Within DFT (PBE), a sheet of PbO (remark: without LO-TO splitting) is found to have a top zone-centre optical mode of 454 cm⁻¹. Zn3CdMg2O6 in Cm (-1.5% uniaxial strain along [001]) was studied in DFT (PBEsol) (remark: without LO-TO splitting), where its top zone-centre optical mode equals 576 cm⁻¹. In2AlP3 in P3m1 was studied in GFN1-xTB (tight binding) (remark: without LO-TO splitting), where its top zone-centre optical mode equals 368 cm⁻¹. TiHfN2 in P4/mmm (+0.8% uniaxial strain along [110]) was studied in DFT (PBE) (remark: without LO-TO splitting), where its top zone-centre optical mode equals 549 cm⁻¹.